First-principles data

1. ordered GaP0.6As0.4 (I-4m2, no. 119): r²SCAN elastic constant C33 132.4 GPa, elastic constant C44 69.00 GPa, Poisson's ratio (Hill average) 0.230, Vickers hardness (empirical estimate) 8.185 GPa, longitudinal speed of sound in a polycrystal 5.773 km/s, transverse speed of sound in a polycrystal 3.420 km/s
2. ordered SrGa0.5Al0.5 (R3m, no. 160): HSE06+D3(BJ) elastic constant C33 44.28 GPa, elastic constant C44 8.17 GPa, Poisson's ratio (Hill average) 0.241, longitudinal speed of sound in a polycrystal 3.950 km/s, transverse speed of sound in a polycrystal 2.306 km/s, elastic Debye temperature 235.9 K
3. Ru2CuAl9 (P-3m1): GGA-PBEsol elastic constant C33 212.5 GPa, elastic constant C44 58.02 GPa, Poisson's ratio (Hill average) 0.299, longitudinal speed of sound in a polycrystal 6.716 km/s, transverse speed of sound in a polycrystal 3.599 km/s, elastic Debye temperature 493.7 K
4. LuLaP2 (P4/mmm, no. 123): HSE12s elastic constant C33 193.3 GPa, elastic constant C44 47.13 GPa, Poisson's ratio (Hill average) 0.216, longitudinal speed of sound in a polycrystal 5.061 km/s, transverse speed of sound in a polycrystal 3.047 km/s, elastic Debye temperature 344.2 K
5. Nb3TaC2P2 (P3m1, no. 156): GGA-PBEsol elastic constant C33 422.2 GPa, elastic constant C44 210.5 GPa, Poisson's ratio (Hill average) 0.241, longitudinal speed of sound in a polycrystal 7.271 km/s, transverse speed of sound in a polycrystal 4.245 km/s, elastic Debye temperature 591.6 K
6. W2CaSrO8 (I-4, no. 82): GGA-PBEsol elastic constant C33 114.1 GPa, elastic constant C44 29.68 GPa, Poisson's ratio (Hill average) 0.312, longitudinal speed of sound in a polycrystal 4.336 km/s, transverse speed of sound in a polycrystal 2.264 km/s, elastic Debye temperature 315.9 K
7. Ag3Ru3MoTa (P-6m2, no. 187): GGA-PBEsol elastic constant C33 395.1 GPa, elastic constant C44 79.13 GPa, Poisson's ratio (Hill average) 0.337, longitudinal speed of sound in a polycrystal 5.322 km/s, transverse speed of sound in a polycrystal 2.639 km/s, elastic Debye temperature 357.4 K
8. GaAuO2 (R-3m, no. 166): GGA-PBEsol elastic constant C33 456.5 GPa, elastic constant C44 28.90 GPa, Poisson's ratio (Hill average) 0.349, longitudinal speed of sound in a polycrystal 4.940 km/s, transverse speed of sound in a polycrystal 2.378 km/s, elastic Debye temperature 348.1 K
9. InZrHf (P4/nmm, no. 129): GGA-PBEsol elastic constant C33 222.4 GPa, elastic constant C44 22.22 GPa, Poisson's ratio (Hill average) 0.352, longitudinal speed of sound in a polycrystal 3.901 km/s, transverse speed of sound in a polycrystal 1.865 km/s, elastic Debye temperature 221.6 K
10. MoTi4Nb (P3m1, no. 156): GGA-PBEsol elastic constant C33 213.9 GPa, elastic constant C44 31.65 GPa, Drude plasma energy (mean over directions) 3.506 eV, Drude plasma energy (in the basal plane) 3.453 eV, Drude plasma energy (along c) 3.609 eV, resistivity times mean free path, ρλ (mean over directions) 10.26 10⁻¹⁶ Ω m²
11. BaZnAl3 (I4mm): HSE elastic constant C33 92.84 GPa, elastic constant C44 54.40 GPa, Poisson's ratio (Hill average) 0.182, longitudinal speed of sound in a polycrystal 5.186 km/s, transverse speed of sound in a polycrystal 3.234 km/s, elastic Debye temperature 374.2 K
12. WCs2OCl5 (I4mm, no. 107): GGA-PBEsol elastic constant C33 19.56 GPa, elastic constant C44 7.53 GPa, Poisson's ratio (Hill average) 0.272, longitudinal speed of sound in a polycrystal 2.198 km/s, transverse speed of sound in a polycrystal 1.230 km/s, elastic Debye temperature 133.2 K
13. Au2AgAl (P4/mmm): GGA-PBEsol elastic constant C33 151.8 GPa, elastic constant C44 59.79 GPa, Drude plasma energy (mean over directions) 7.674 eV, Drude plasma energy (in the basal plane) 7.946 eV, Drude plasma energy (along c) 7.101 eV, resistivity times mean free path, ρλ (mean over directions) 10.33 10⁻¹⁶ Ω m²
14. Ga2Al2P3Bi (P3m1, no. 156): HSE elastic constant C33 155.0 GPa, elastic constant C44 32.36 GPa, Poisson's ratio (Hill average) 0.277, longitudinal speed of sound in a polycrystal 5.257 km/s, transverse speed of sound in a polycrystal 2.918 km/s, elastic Debye temperature 340.6 K
15. Ag2TeI4 (I4/m, no. 87): GFN1-xTB (tight binding) elastic constant C33 29.78 GPa, elastic constant C44 4.68 GPa, Poisson's ratio (Hill average) 0.242, longitudinal speed of sound in a polycrystal 1.818 km/s, transverse speed of sound in a polycrystal 1.061 km/s, elastic Debye temperature 106.8 K
16. SnHfS2Te2 (P3m1, no. 156): HSE06+D3(BJ) elastic constant C33 46.25 GPa, elastic constant C44 10.14 GPa, Poisson's ratio (Hill average) 0.282
17. PdTa8 (I4/mmm, no. 139): r²SCAN elastic constant C33 291.7 GPa, elastic constant C44 81.09 GPa, Poisson's ratio (Hill average) 0.335, longitudinal speed of sound in a polycrystal 4.366 km/s, transverse speed of sound in a polycrystal 2.177 km/s, elastic Debye temperature 279.4 K
18. SnYLa2N (P4/mmm, no. 123): GGA-PBEsol elastic constant C33 156.0 GPa, elastic constant C44 53.02 GPa, Drude plasma energy (mean over directions) 4.006 eV, Drude plasma energy (in the basal plane) 3.985 eV, Drude plasma energy (along c) 4.050 eV, resistivity times mean free path, ρλ (mean over directions) 14.70 10⁻¹⁶ Ω m²
19. B3N2P (I-4m2, no. 119): GFN1-xTB (tight binding) elastic constant C33 535.2 GPa, elastic constant C44 264.1 GPa, Poisson's ratio (Hill average) 0.173, Vickers hardness (empirical estimate) 34.92 GPa, longitudinal speed of sound in a polycrystal 13.43 km/s, transverse speed of sound in a polycrystal 8.442 km/s
20. Ge3C (R3m, no. 160): GFN1-xTB (tight binding) elastic constant C33 197.7 GPa, elastic constant C44 38.12 GPa, Poisson's ratio (Hill average) 0.358, Vickers hardness (empirical estimate) 4.407 GPa, longitudinal speed of sound in a polycrystal 5.080 km/s, transverse speed of sound in a polycrystal 2.385 km/s
21. TiV2MoN4 (P3m1): GGA-PBEsol elastic constant C33 819.2 GPa, elastic constant C44 257.0 GPa, Poisson's ratio (Hill average) 0.221, longitudinal speed of sound in a polycrystal 9.701 km/s, transverse speed of sound in a polycrystal 5.807 km/s, elastic Debye temperature 919.2 K
22. NiCoGeSi3 (R3m, no. 160): GGA-PBEsol elastic constant C33 258.9 GPa, elastic constant C44 59.22 GPa, Poisson's ratio (Hill average) 0.318, longitudinal speed of sound in a polycrystal 6.561 km/s, transverse speed of sound in a polycrystal 3.387 km/s, elastic Debye temperature 477.8 K
23. ScSI (R-3m, no. 166): rev-vdW-DF2 elastic constant C33 30.95 GPa, elastic constant C44 8.60 GPa, Poisson's ratio (Hill average) 0.337, hole mass (harmonic mean over directions) 0.689 m_e
24. AcCsSe2 (P63/mmc, no. 194): DFT-LDA elastic constant C33 55.24 GPa, elastic constant C44 19.56 GPa, Poisson's ratio (Hill average) 0.282, longitudinal speed of sound in a polycrystal 3.156 km/s, transverse speed of sound in a polycrystal 1.738 km/s, elastic Debye temperature 174.7 K